Simulation summary

formula & system & method & remark & ¹⁸³W hyperfine tensor principal value of smallest magnitude [MHz] & principal ¹⁸³W hyperfine coupling constant (second largest in magnitude) [MHz] & largest-magnitude ¹⁸³W HFC principal component [MHz] \\
\hline
zinc-blende Si₀.₅Ge₀.₅ & Wᵢ center, an ordered alloy, charge +1, spin 1/2, about C3v symmetry, nucleus: W with 4 Si at 2.44 to 2.52 Å and 6 Ge at 2.79 to 2.87 Å, part of the defect and with the most spin & hybrid DFT (HSE06) & transition-metal guests' couplings missed their lab check; sensitive to the k-mesh; much of the isotropic part may be the PAW potential's error; the PAW potential made test molecules' isotropic parts too large; rough, as it's sensitive to the k-mesh; the orbital term is left out, and may be large; the isotropic part lacks core polarization; in a test radical the isotropic part was over 25% off the all-electron value & -17.0 & -45.2 & -45.2 \\